According to r²SCAN, orthorhombic Sc3Ni in Pnma, No. 62 has a bulk modulus of 69 GPa.
At the r2SCAN+rVV10 level, a (10-13) slab of trigonal cadmium chloride (CdCl2) in P-3m1, No. 164 shows a surface energy of 0.26 J/m².
At the r²SCAN level, a (010) slab of orthorhombic HfAsN in Cmcm, No. 63 shows a work function of 5.00 eV.
According to r2SCAN+rVV10, a (010) slab of orthorhombic Li3SbSe4 in Pna2_1, No. 33 has a surface energy of 0.36 J/m².
According to r²SCAN, orthorhombic Ni8PdPt3Ir4O32 in Pmmm, No. 47 has a formation energy of -0.82 eV per atom.
At the r²SCAN level, orthorhombic Li2AcInSe4 in Ama2, No. 40 shows a volume of 26.0 Å³ per atom.
At the r²SCAN level, monoclinic CsNb4O10 in Cm, No. 8 (remark: the magnetic order is undecided) shows a magnetic moment of 0.04 μB per atom.
According to r²SCAN, orthorhombic Ba6La3Cu6Ta3O25 in Pmmm, No. 47 has a formation energy of -2.60 eV per atom.
At the r²SCAN level, tetragonal Y3B10Se2 in I4/mmm, No. 139 (non-spin-polarized) shows a density of 4.51 g/cm³, a cohesive energy of 5.87 eV/atom and a states at Fermi level of 0.352 per eV per atom.
At the r²SCAN level, a (02-21) slab of rhombohedral Pb2GaNbO6 in R3, No. 146 shows a surface energy of 0.88 J/m².
According to HSE06, tetragonal Cu2Ge2WSe4S4 in P-42m, No. 111 has a calculated least direct gap of 1.76 eV and a calculated band gap with spin-orbit coupling of 1.47 eV.
At the r²SCAN level, a (510) slab of orthorhombic ordered In0.2Al0.8N in Cmc2_1, No. 36 shows a surface energy of 2.16 J/m².
According to r²SCAN, a (311) slab of cubic La4MgNi in F-43m, No. 216 (non-spin-polarized) has a surface energy of 0.85 J/m².
At the r2SCAN+rVV10 level, a (30-2) slab of monoclinic PaOI3 in C2/m, No. 12 shows a surface energy of 0.12 J/m².
At the r2SCAN, against HSE06's band edges level, gallium substituting for germanium (Ga_Ge) in chalcopyrite BeGeN2 shows a Ga's acceptor level above the valence-band top of 0.51 eV and a defect's deepest level, from the nearer band edge of 0.51 eV.
According to r²SCAN, orthorhombic HfTeO4 in Pna2_1, No. 33 has a density of 7.68 g/cm³, an energy above competing phases of 152 meV/atom and a cohesive energy of 5.63 eV/atom.
According to r²SCAN, cubic AgIrO3 in F-43m, No. 216 (remark: the magnetic order is undecided) has a magnetic moment of 0.10 μB per atom.
According to PBEsol, tetragonal Ta3Re2 in I4/mmm, No. 139 has a density of 18.68 g/cm³, an energy above competing phases of -7 meV/atom and a states at Fermi level of 0.25 per eV per atom.
At the r²SCAN level, monoclinic AgCo2O4 in P2/m, No. 10 shows a volume of 11.9 Å³ per atom.
According to r²SCAN, a (110) slab of tetragonal CoNbO4 in I4_1md, No. 109 (non-spin-polarized) has a surface energy of 1.27 J/m².
At the r²SCAN level, tetragonal LiBaMgRuSi in P4/nmm, No. 129 shows a magnetic moment of 0.00 μB per atom.
According to r2SCAN+U, monoclinic CsSr7Cu4(AsO4)7(SO4) in Pm, No. 6 has a density of 4.17 g/cm³.
According to r²SCAN, TiV4HgCd2 in P4/nmm has a largest atomic moment of 1.10 μB, a magnetisation of 0.00 T, a size of the spin polarisation at Fermi level of 0.00 % and a lead of parallel spins over the best other order of -12 meV per magnetic atom.
According to r2SCAN+rVV10, a (101) slab of orthorhombic antimony sulfobromide (SbSBr) in Pnma, No. 62 has an ionization energy of 6.32 eV.